First-principles data

Formula	Case	Method	Ionization potential [eV]
zinc selenide	(11-20) thin film, approximately 8 Å thick, with Te on the outermost Se sites	LDA	5.82